Calculated properties

Q: What does r²SCAN give for monoclinic Rb2Pb3O6 (rubidium lead oxide) (No. 12)?
A: The principal component of the electric field gradient at the rubidium site is -8.92 ×10²¹ V/m², the Rb-site field-gradient asymmetry parameter is 0.25, the absolute value of the nuclear quadrupole coupling constant of rubidium is 28.8 MHz and the frequency of the uppermost Rb NQR line is 14.6 MHz.

Task: estimate the r2SCAN+rVV10 result for orthorhombic SrAgBi intermetallic (No. 62).
Answer: intensity reflection coefficient at 450 nm 55 %, intensity reflection coefficient at 550 nm 50 %, intensity reflection coefficient at 633 nm 47 % and intensity reflection coefficient at 650 nm 46 %

Task: estimate the r2SCAN+rVV10 result for Tl2NdTbSe4 (P2/m).
Answer: minimum terbium–selenium bond distance d_min 2.88 Å, minimum neodymium–selenium bond distance d_min 2.95 Å and minimum thallium–selenium bond distance d_min 3.27 Å

Q: What does r²SCAN give for monoclinic Mg8PtCu2 intermetallic (No. 12)?
A: The density of electronic states at εF is 0.32 per eV per atom.

Task: estimate the r²SCAN result for Ta4Nb4Mo (I4/mmm).
Answer: C11 300 GPa, C12 151 GPa, C13 142 GPa, C33 307 GPa, C44 36.2 GPa and C66 36.3 GPa

Q: What does r2SCAN+rVV10 give for rhombohedral Li3Y3USe8 (lithium yttrium uranium selenide) (No. 166)?
A: The VB1–VB2 splitting in the spin channel of the VBM is 0.00 eV.

Task: estimate the HSE result for hexagonal Nd3CuGeSe7 (No. 173) (remark: 4f levels left out).
Answer: calculated band gap 2.13 eV

Q: What does r²SCAN give for hexagonal Ca3IrAl3Si2 (calcium iridium aluminum silicide) (No. 189)?
A: The density of electronic states at εF is 0.70 per eV per atom.

Task: estimate the r2SCAN+rVV10 shifted to the HSE06 gap result for rhombohedral Na4PmTb3Te8 (sodium promethium terbium telluride) (No. 166) (remark: 4f levels left out).
Answer: calculated excess of the optical onset over the energy gap 1.03 eV, direct absorption edge (α = 10 μm⁻¹) 2.83 eV, α_dir(589 nm) 0.050 per μm and limiting efficiency of a 0.5-micrometre-thick solar cell based on the direct absorption spectrum 5.9 %

Q: What does r2SCAN+U give for YbMnF7 (P21)?
A: The F 2p electron count per atom (filled states) is 5.5 and the centroid of the occupied F 2p PDOS (E_VBM = 0) is -2.93 eV.

Q: What does r²SCAN give for TiPt4In (Cmcm)?
A: The unscreened Drude plasma frequency ħω_p is 3.23 eV, the lowest bare plasma energy over all polarisations is 2.69 eV, the position of the lowest plasmon resonance is 12.37 eV, the absorptance averaged over the solar spectrum in the opaque limit is 40 %, the luminous transmittance of a 10 nm thick film is 13 % and the width of the photon-energy range with hyperbolic dispersion is 0.00 eV.

Task: estimate the r²SCAN result for HfCoRhGa (F-43m).
Answer: absolute local spin moment on Co including SOC 1.41 μB

Q: What does r²SCAN give for hexagonal WCo intermetallic (No. 194)?
A: The intensity reflection coefficient at 450 nm is 59 %, the intensity reflection coefficient at 550 nm is 56 %, the intensity reflection coefficient at 633 nm is 58 % and the intensity reflection coefficient at 650 nm is 59 %.

Q: What does r2SCAN+U give for monoclinic Ni6(P3O10)(P2O7)2 (No. 11)?
A: The magnetization M is 0.32 μB/atom.

Task: estimate the r2SCAN+rVV10 result for PbInBr3 (P21/m).
Answer: electron density-of-states effective mass 1.2 m_e, conduction band effective density of states Nc at 300 K 3.4e+19 per cm³, energy separation between the two lowest conduction bands 0.03 eV, hole eff. mass 1.3 m_e, m*_DOS,h 2.6 m_e and 300 K effective density of valence-band states NV 1e+20 per cm³

Task: estimate the r2SCAN+U+rVV10 result for triclinic CuCoBrCl3 (No. 1).
Answer: depth of the other spin channel's band edge below the valence band maximum 0.06 eV and absolute difference between majority- and minority-spin CBM energies 3.83 eV

Q: What does r²SCAN give for tetragonal PtCu4Au4 intermetallic (No. 139)?
A: The average Bader volume per Pt atom is 17.6 Å^3, the average Bader volume per Cu atom is 11.1 Å^3 and the average Bader volume per Au atom is 17.7 Å^3.

Q: What does r2SCAN+U give for monoclinic V6O11F (No. 5)?
A: The C46 is 31.6 GPa.

Task: estimate the r²SCAN result for Sc5HfPd6 (Immm).
Answer: B0 124 GPa

Task: estimate the r²SCAN result for tetragonal Ca2InSn intermetallic (No. 123).
Answer: Fermi-level DOS including spin-orbit effects 0.31 per eV per atom

Task: estimate the HSE result for monoclinic MoO2IBr (No. 9).
Answer: calculated band gap 0.86 eV

Q: What does r²SCAN give for Co4Pt5 (I4/mmm) (remark: metallic, and in good metals electrons carry most of the heat)?
A: The electronic thermal conductivity at 300 K from the Wiedemann–Franz law (PBEsol) is 96 W/m·K, the Pugh's ductility index (B/G) is 2.50, the longitudinal sound velocity vL is 4.75 km s⁻¹, the transverse speed of sound is 2.42 km s⁻¹, the mean sound velocity vm is 2.72 km s⁻¹, the Debye temperature is 339 K and the minimum lattice thermal conductivity κ_min is 0.94 W/m·K.

Q: What does r²SCAN give for tetragonal ScRhCu2 intermetallic (No. 139)?
A: The unscreened Drude plasma frequency ħω_p is 4.01 eV, the lowest bare plasma energy over all polarisations is 3.71 eV, the position of the lowest plasmon resonance is 8.78 eV, the absorptance averaged over the solar spectrum in the opaque limit is 47 %, the luminous transmittance of a 10 nm thick film is 23 % and the width of the photon-energy range with hyperbolic dispersion is 0.00 eV.

Q: What does r²SCAN give for Ni8Bi8SI (P4)?
A: The interband contribution to ε2 at 0.5 eV is 26, the interband contribution to ε2 at 0.75 eV is 17, the interband contribution to ε2 at 1 eV is 16, the interband contribution to ε2 at 1.25 eV is 12, the interband contribution to ε2 at 1.5 eV is 15 and the interband contribution to ε2 at 2 eV is 17.